PBE gives a (100)-oriented CrB-type YSi surface [Cmcm] (4.3 Å film) an E$_{surf}$ of 1.55 J/m2.
PBE gives a (010)-oriented VMoGe$_4$ surface [P2$_1$/m] (6.9 Å film) an average DOS within approximately ±0.2 eV of the Fermi level of 0.750 states/eV per atom.